Relaxed structures from a DFT study of interstitial Li at the P core of the 30° Shockley partial in InP (F-43m)

They can include metastable forms and reference structures, such as a clean host or a free molecule. Learned potentials proposed many of the starting structures, and made any amorphous part.

The defect in the dipole's cell (In288LiP288), relaxed in r2SCAN:
577
Lattice="22.3452 -20.4671 0.9988 21.172 20.4671 -0.9253 0 0 16.707" pbc="T T T"
P 13.009 9.831 -0.412
In 27.55 7.217 -0.256
P 27.514 9.774 -0.256
In 15.45 10.649 -0.28
In 29.909 10.642 -0.34
P 17.89 6.383 -0.23
P 25.143 6.372 -0.196
In 20.316 7.226 -0.191
P 20.284 9.78 -0.206
In 22.7 10.626 -0.202
P 15.47 13.204 -0.248
P 22.698 13.182 -0.161
In 17.897 14.049 -0.171
In 25.104 14.032 -0.196
In 25.221 3.817 -0.137
P 17.966 16.604 -0.075
P 25.129 16.587 -0.11
In 20.39 17.47 -0.053
In 15.87 0.427 0.031
In 22.942 0.412 0.022
P 13.525 -0.475 0.138
In 27.996 -2.977 0.233
In 13.549 -3.037 0.296
P 30.527 -7.217 0.389
P 32.976 -3.734 0.368
In 11.177 -6.567 0.487
In 32.947 -6.31 0.482
P 11.225 -4.048 0.499
P 8.738 -7.283 0.622
In 6.345 -3.014 0.742
In 35.417 -2.921 0.85
P 6.393 -0.45 0.878
In 4.06 0.463 0.999
P 42.964 -0.44 1.104
In 40.569 0.425 1.17
P 35.62 -0.391 1.282
P 4.4 3.001 1.25
In 6.846 3.83 1.313
P 6.897 6.389 1.422
In 35.925 3.887 1.52
P 9.973 -0.628 1.64
P 35.968 6.438 1.56
In 9.299 7.253 1.615
P 11.88 2.934 1.713
P 33.52 3.128 1.69
Li 11.829 5.48 1.69
In 31.146 7.286 1.703
P 31.13 9.832 1.732
In 11.793 10.69 1.667
P 14.221 6.373 1.76
P 28.762 6.385 1.827
P 16.646 9.786 1.825
In 26.313 10.625 1.839
In 14.367 3.771 1.85
In 28.827 3.825 1.888
P 21.525 6.374 1.903
In 16.685 7.233 1.851
In 23.938 7.222 1.893
P 23.904 9.778 1.883
In 19.076 10.631 1.882
P 19.09 13.188 1.921
P 26.306 13.182 1.877
In 21.506 14.042 1.937
P 31.263 -0.45 1.978
P 19.189 2.972 1.953
P 26.428 2.969 1.956
In 21.604 3.82 1.967
P 21.565 16.6 2.032
In 23.976 17.465 2.004
P 24.176 -0.442 2.108
In 19.353 0.421 2.134
In 26.576 0.415 2.07
P 16.952 -0.432 2.184
In 12.252 0.386 2.15
P 19.529 -17.483 2.3
In 21.933 -16.62 2.253
P 22.003 -14.062 2.338
In 24.416 -13.209 2.343
In 21.994 -6.393 2.339
P 21.929 -3.838 2.262
In 17.105 -2.988 2.299
In 24.342 -2.993 2.269
In 33.508 0.662 2.333
In 17.199 -13.194 2.399
P 24.441 -10.651 2.373
P 17.201 -10.639 2.428
In 19.609 -9.795 2.377
In 26.858 -9.802 2.417
P 19.584 -7.239 2.358
P 26.854 -7.245 2.384
In 14.753 -6.408 2.449
P 14.71 -3.849 2.409
P 29.231 -3.834 2.355
In 31.651 -2.946 2.393
In 29.274 -6.389 2.459
In 9.965 -3.099 2.485
P 31.72 -10.657 2.561
In 12.375 -9.821 2.568
P 12.357 -7.27 2.611
P 34.163 -7.207 2.599
In 7.534 -6.437 2.719
In 36.6 -6.389 2.829
P 7.562 -3.884 2.781
In 7.817 0.412 2.817
P 36.659 -3.833 2.921
In 39.107 -3.005 3.02
P 2.974 -0.441 3.106
P 39.371 -0.457 3.24
In 0.586 0.434 3.165
In 36.98 0.377 3.351
P 8.11 2.919 3.387
P 37.097 2.96 3.573
P 10.583 6.299 3.726
In 34.773 7.268 3.666
In 10.553 3.661 3.805
In 32.379 3.986 3.806
P 32.344 6.515 3.795
P 13.008 9.814 3.777
In 29.925 10.655 3.832
In 27.557 7.235 3.917
In 13.024 7.26 3.886
P 27.524 9.791 3.919
In 15.442 10.651 3.91
P 15.458 13.209 3.931
P 15.543 2.961 3.992
P 30.035 2.968 3.963
In 17.971 3.814 4.029
In 25.22 3.821 4.037
P 17.883 6.371 3.953
P 25.151 6.377 3.978
In 20.309 7.223 3.984
P 20.286 9.779 3.97
In 22.703 10.632 3.975
P 22.714 13.191 4.015
In 17.885 14.047 4.013
In 25.124 14.048 3.98
In 30.122 0.389 4.106
P 22.817 2.969 4.063
P 17.945 16.602 4.115
P 25.189 16.61 4.064
In 20.366 17.465 4.129
P 27.731 -0.45 4.196
P 20.585 -0.44 4.208
In 15.67 0.409 4.239
In 22.979 0.417 4.188
P 23.127 -17.475 4.34
In 25.544 -16.613 4.345
In 20.722 -2.992 4.346
In 18.315 -16.629 4.397
P 25.622 -14.056 4.438
In 20.794 -13.21 4.432
P 23.207 -7.243 4.436
In 18.379 -6.398 4.45
P 18.32 -3.843 4.381
P 25.563 -3.845 4.377
In 27.982 -2.991 4.419
P 13.227 -0.434 4.377
P 18.387 -14.066 4.475
In 28.039 -13.202 4.508
P 20.811 -10.65 4.463
P 28.085 -10.642 4.518
In 16.001 -9.801 4.527
In 23.223 -9.8 4.458
P 15.976 -7.249 4.52
In 25.625 -6.4 4.462
P 32.99 -3.722 4.542
In 13.477 -2.992 4.476
P 13.601 -10.656 4.623
In 30.506 -9.781 4.635
P 30.531 -7.213 4.568
In 11.114 -6.362 4.673
In 32.951 -6.303 4.66
P 11.059 -3.769 4.693
P 8.732 -7.258 4.798
In 6.431 -3.006 4.912
In 35.457 -2.964 5.022
P 6.732 -0.446 5.009
In 4.289 0.424 5.143
In 33.594 0.655 5.131
P 42.882 -0.443 5.294
In 40.492 0.429 5.374
P 4.436 2.981 5.417
P 35.841 -0.468 5.485
In 6.868 3.815 5.476
P 6.932 6.379 5.582
In 35.952 3.895 5.679
P 35.977 6.444 5.742
In 9.35 7.219 5.81
P 11.847 2.875 5.944
P 33.564 3.105 5.863
In 31.139 7.296 5.901
P 31.127 9.839 5.913
In 11.793 10.691 5.851
In 14.275 3.793 6.043
In 28.815 3.831 6.03
P 14.241 6.36 5.962
P 28.756 6.39 5.999
In 16.67 7.223 6.034
P 16.653 9.781 6.001
In 26.311 10.618 6.016
P 19.195 2.972 6.13
P 26.418 2.969 6.13
In 21.608 3.819 6.145
P 21.526 6.373 6.076
In 23.939 7.219 6.065
P 23.902 9.774 6.059
In 19.078 10.63 6.058
P 19.096 13.187 6.094
P 26.298 13.172 6.06
In 21.511 14.044 6.109
P 31.47 -0.379 6.181
P 21.574 16.602 6.196
In 23.983 17.476 6.161
P 16.973 -0.442 6.285
P 24.149 -0.447 6.301
In 19.367 0.421 6.269
In 26.539 0.416 6.271
In 21.917 -16.616 6.433
P 21.926 -3.841 6.449
P 19.509 -17.48 6.477
P 21.997 -14.058 6.515
In 24.409 -13.198 6.524
P 24.443 -10.641 6.549
P 19.582 -7.239 6.543
In 21.993 -6.395 6.521
P 14.711 -3.86 6.535
P 29.259 -3.811 6.529
In 17.104 -2.995 6.457
In 24.338 -2.996 6.451
In 17.206 -13.19 6.576
P 17.203 -10.636 6.613
In 19.61 -9.794 6.558
In 26.863 -9.793 6.599
P 26.865 -7.234 6.561
In 14.758 -6.416 6.606
In 29.287 -6.372 6.637
In 31.681 -2.902 6.569
In 12.095 0.382 6.576
P 31.73 -10.679 6.731
In 12.374 -9.827 6.704
P 12.359 -7.278 6.7
P 34.161 -7.208 6.777
In 7.527 -6.456 6.908
In 9.925 -3.106 6.921
In 36.597 -6.394 7.021
P 7.527 -3.909 7.002
P 36.647 -3.84 7.129
In 39.086 -2.991 7.21
P 3.002 -0.429 7.195
In 7.678 0.443 7.237
In 0.607 0.435 7.282
P 39.311 -0.44 7.464
In 36.919 0.455 7.607
P 8.085 2.964 7.584
P 9.926 -0.634 7.754
P 37.098 3.01 7.763
In 34.76 7.28 7.842
P 10.578 6.322 7.908
In 10.552 3.741 7.95
In 32.364 3.903 7.954
P 32.352 6.457 7.962
In 12.996 7.227 8.019
P 13.008 9.797 7.95
In 29.908 10.639 8.014
P 15.559 2.972 8.146
P 29.998 3.001 8.128
P 17.902 6.385 8.129
In 27.55 7.216 8.097
P 20.288 9.781 8.148
P 27.513 9.773 8.097
In 15.438 10.638 8.083
P 15.469 13.197 8.107
In 30.177 0.455 8.21
P 22.814 2.965 8.244
In 17.973 3.833 8.199
In 25.221 3.817 8.218
P 25.143 6.372 8.156
In 20.321 7.227 8.162
In 22.702 10.628 8.152
P 22.7 13.184 8.193
In 17.894 14.046 8.184
In 25.106 14.033 8.157
P 25.13 16.588 8.243
P 27.784 -0.434 8.343
P 17.965 16.602 8.279
In 20.388 17.47 8.301
P 20.538 -0.435 8.392
In 15.859 0.436 8.388
In 22.942 0.412 8.376
P 23.132 -17.476 8.505
In 25.552 -16.615 8.504
In 20.704 -2.987 8.524
P 13.524 -0.488 8.499
In 18.327 -16.618 8.584
P 25.632 -14.057 8.601
In 20.798 -13.206 8.613
P 20.818 -10.648 8.641
In 23.229 -9.797 8.638
P 23.215 -7.241 8.613
In 18.364 -6.394 8.629
In 25.632 -6.393 8.638
P 18.297 -3.837 8.56
P 25.577 -3.838 8.552
In 13.55 -3.044 8.65
In 27.996 -2.978 8.588
P 18.392 -14.058 8.655
In 28.058 -13.218 8.671
P 28.091 -10.654 8.69
In 15.984 -9.797 8.705
P 15.956 -7.241 8.7
P 30.53 -7.225 8.743
P 32.976 -3.735 8.721
P 13.574 -10.63 8.801
In 30.514 -9.797 8.806
In 11.177 -6.572 8.84
In 32.947 -6.312 8.838
P 11.226 -4.055 8.852
P 8.737 -7.286 8.976
In 6.346 -3.01 9.095
In 35.417 -2.922 9.205
P 6.39 -0.446 9.231
In 4.057 0.468 9.352
P 42.962 -0.44 9.458
In 40.568 0.425 9.524
P 35.62 -0.392 9.635
P 4.402 3.003 9.602
In 6.851 3.831 9.663
P 6.921 6.389 9.776
In 35.924 3.886 9.874
P 35.968 6.437 9.913
P 9.972 -0.643 9.998
P 33.52 3.127 10.043
In 9.355 7.212 9.971
In 11.793 10.685 10.017
P 11.893 2.918 10.068
P 14.248 6.381 10.114
In 31.146 7.285 10.057
P 31.13 9.831 10.086
In 14.304 3.823 10.199
In 28.827 3.825 10.242
P 28.761 6.385 10.181
In 16.674 7.231 10.204
In 23.941 7.222 10.246
P 16.658 9.787 10.178
P 23.906 9.778 10.237
In 19.079 10.635 10.235
In 26.314 10.624 10.193
P 26.305 13.18 10.231
P 31.263 -0.451 10.331
P 19.187 2.973 10.307
P 26.428 2.969 10.31
In 21.6 3.82 10.321
P 21.53 6.374 10.256
P 19.094 13.192 10.275
In 21.509 14.045 10.291
In 26.576 0.415 10.424
P 21.566 16.602 10.385
In 23.977 17.467 10.357
P 16.951 -0.431 10.536
P 24.176 -0.442 10.462
In 12.243 0.404 10.498
In 19.35 0.423 10.486
In 21.931 -16.619 10.607
P 21.93 -3.838 10.616
In 24.342 -2.993 10.623
P 19.527 -17.482 10.654
P 22.007 -14.061 10.691
In 24.421 -13.21 10.697
P 24.445 -10.651 10.726
In 19.609 -9.795 10.731
P 19.584 -7.24 10.712
P 26.856 -7.247 10.738
In 21.995 -6.393 10.693
P 29.232 -3.838 10.708
In 17.104 -2.985 10.652
In 31.651 -2.947 10.746
In 33.508 0.661 10.688
In 17.198 -13.194 10.753
P 17.201 -10.639 10.782
In 26.864 -9.805 10.77
In 14.754 -6.412 10.803
In 29.277 -6.394 10.812
P 14.712 -3.855 10.762
In 9.963 -3.11 10.837
P 31.728 -10.681 10.914
In 12.375 -9.823 10.922
P 12.357 -7.272 10.964
P 34.164 -7.211 10.952
In 7.533 -6.44 11.072
P 7.559 -3.888 11.133
In 36.599 -6.392 11.182
In 7.822 0.423 11.161
P 36.659 -3.835 11.274
In 39.106 -3.005 11.373
P 2.973 -0.44 11.459
In 0.585 0.435 11.518
P 39.371 -0.458 11.594
In 36.98 0.376 11.705
P 8.13 2.926 11.731
P 37.097 2.96 11.926
In 34.773 7.268 12.02
In 10.585 3.722 12.087
P 10.589 6.309 12.082
P 32.344 6.514 12.149
P 13.009 9.795 12.122
In 32.379 3.986 12.16
In 13.001 7.226 12.172
In 29.925 10.655 12.186
P 15.528 2.968 12.324
P 30.035 2.968 12.317
P 17.896 6.372 12.299
P 25.152 6.378 12.333
In 20.316 7.222 12.337
In 27.557 7.235 12.271
P 20.29 9.78 12.323
P 27.524 9.791 12.273
In 15.436 10.645 12.253
In 22.705 10.633 12.328
P 15.458 13.205 12.283
In 25.125 14.049 12.333
P 22.818 2.968 12.416
In 17.957 3.815 12.379
In 25.22 3.821 12.39
P 22.716 13.192 12.368
In 17.884 14.046 12.365
P 25.189 16.611 12.417
P 27.732 -0.451 12.549
In 22.978 0.417 12.541
In 30.122 0.389 12.46
P 17.945 16.602 12.468
In 20.365 17.465 12.482
P 20.584 -0.44 12.56
In 15.664 0.42 12.585
P 23.126 -17.474 12.692
In 25.544 -16.612 12.696
P 18.321 -3.844 12.733
P 25.564 -3.846 12.73
In 20.722 -2.992 12.699
P 13.228 -0.444 12.716
In 18.315 -16.628 12.752
P 18.388 -14.066 12.828
P 25.63 -14.055 12.79
In 20.794 -13.21 12.784
P 20.812 -10.65 12.817
In 23.225 -9.8 12.81
P 23.208 -7.243 12.789
In 18.379 -6.398 12.803
In 25.626 -6.401 12.814
In 13.479 -2.996 12.827
In 27.983 -2.992 12.771
In 28.053 -13.206 12.856
P 28.091 -10.645 12.871
In 16.001 -9.801 12.882
P 15.976 -7.249 12.875
P 30.533 -7.22 12.921
P 32.99 -3.723 12.894
P 13.601 -10.656 12.978
In 30.516 -9.791 12.98
In 11.114 -6.364 13.026
In 32.951 -6.303 13.008
P 11.06 -3.772 13.045
P 8.732 -7.258 13.151
In 6.432 -3.005 13.262
In 35.457 -2.965 13.374
P 6.733 -0.445 13.352
In 4.29 0.426 13.493
In 33.595 0.654 13.484
P 42.882 -0.443 13.648
In 40.492 0.429 13.727
P 35.842 -0.469 13.839
P 4.437 2.982 13.767
In 6.871 3.813 13.806
P 6.934 6.377 13.945
In 35.952 3.895 14.032
P 35.977 6.444 14.096
In 9.356 7.22 14.12
P 33.565 3.104 14.217
In 11.793 10.694 14.178
P 11.849 2.875 14.256
P 14.247 6.361 14.271
In 31.139 7.297 14.255
P 16.655 9.783 14.348
P 31.127 9.84 14.267
In 14.273 3.795 14.382
In 28.815 3.831 14.383
P 21.526 6.374 14.433
P 28.756 6.39 14.354
In 16.675 7.225 14.369
In 23.94 7.219 14.421
P 23.903 9.775 14.414
In 19.079 10.631 14.407
In 26.311 10.619 14.37
P 19.097 13.188 14.446
P 26.299 13.174 14.414
P 31.47 -0.379 14.534
P 19.196 2.972 14.477
P 26.419 2.969 14.483
In 21.608 3.819 14.496
In 21.512 14.045 14.461
P 21.575 16.603 14.549
In 23.984 17.476 14.515
P 16.973 -0.442 14.63
In 19.367 0.421 14.621
In 26.539 0.415 14.624
P 24.149 -0.447 14.654
P 19.51 -17.48 14.831
In 21.919 -16.616 14.785
P 21.926 -3.841 14.802
In 17.104 -2.995 14.808
In 24.338 -2.996 14.804
P 21.998 -14.058 14.867
In 17.206 -13.19 14.93
In 24.409 -13.199 14.872
P 24.443 -10.642 14.901
In 19.611 -9.794 14.911
In 26.863 -9.793 14.947
P 19.582 -7.239 14.896
P 26.865 -7.234 14.914
In 21.993 -6.395 14.874
P 14.71 -3.857 14.891
P 29.259 -3.811 14.881
In 31.681 -2.902 14.922
In 12.101 0.384 14.905
P 17.203 -10.637 14.967
In 14.758 -6.414 14.961
In 29.287 -6.372 14.986
P 31.73 -10.678 15.094
In 12.374 -9.826 15.058
P 12.359 -7.276 15.055
P 34.16 -7.205 15.127
In 7.528 -6.452 15.261
In 9.928 -3.101 15.271
In 36.598 -6.394 15.37
P 7.529 -3.904 15.354
P 36.647 -3.839 15.482
P 3.005 -0.428 15.547
In 39.087 -2.99 15.562
In 0.609 0.435 15.634
In 7.676 0.427 15.584
P 39.312 -0.44 15.817
P 8.057 2.955 15.932
In 36.92 0.455 15.96
P 9.936 -0.626 16.097
P 37.099 3.01 16.117
In 10.515 3.699 16.232
In 34.761 7.28 16.195
In 32.365 3.903 16.307
P 10.592 6.319 16.28
P 32.352 6.457 16.315
In 13.037 7.282 16.297
P 15.57 2.965 16.478
P 29.998 3.002 16.482
In 17.985 3.831 16.549
In 30.178 0.455 16.564
P 22.814 2.965 16.596
P 20.537 -0.435 16.746
P 27.784 -0.434 16.696
P 23.135 -17.476 16.857
In 18.329 -16.619 16.938
In 25.555 -16.616 16.856
P 18.297 -3.836 16.912
P 25.577 -3.837 16.905
In 20.704 -2.988 16.877
P 18.392 -14.059 17.008
P 25.625 -14.058 16.953
In 20.798 -13.206 16.965
In 28.045 -13.215 17.016
P 28.086 -10.652 17.044
P 20.818 -10.648 16.994
In 23.229 -9.797 16.989
P 23.215 -7.241 16.966
In 18.364 -6.393 16.982
In 25.632 -6.393 16.99
In 15.985 -9.797 17.059
P 15.956 -7.239 17.055
P 13.574 -10.63 17.155
In 30.504 -9.785 17.152
